DFT results

When K3AlP2 [Ibam] is calculated with hybrid DFT (HSE06), the calculated Eg^dir is 1.578 eV and the hole conductivity effective mass (directional harmonic mean) is 1.087 m0.

When ZrTiBr₈ [No. 3] (same cell size and shape as HfZrBr₈) is calculated with B3LYP+SOC, the calculated Eg^dir is 3.409 eV.

We ran vdW-DF3-opt2 on LiMgSc₂Pt₂ [No. 2] and found that its mean density of states in a window of roughly ±0.4 eV centred on EF is 0.623 states/eV per atom.

When MgCdO2 [R3m] is calculated with SOGGA (remark: doubtful), the ε(0) is 8.9.

When MgCd2ZnTe4 [Pmm2] is calculated with vdW-DF-cx, the E_f is -0.40 eV/atom.

We ran DFT (LDA) on NaAg₃TiS₄ [No. 215] and found that its hole conductivity effective mass (directional harmonic mean) is 0.617 m0.

When InGaNAs [No. 156] is calculated with MACE-MPA-0 (machine-learned potential), the bulk modulus K is 80 GPa.

When YPt3B [P4mm] is calculated with DFT (PBEsol), the basal-plane ρλ is 24.52 10⁻¹⁶ Ω m², the c-axis resistivity–mean free path product is 19.14 10⁻¹⁶ Ω m², the νH is 0.359, the longitudinal sound speed in the polycrystalline material is 4.428 km s⁻¹, the transverse sound velocity vt of the polycrystalline aggregate is 2.078 km s⁻¹ and the Debye temperature from elastic constants is 279.3 K.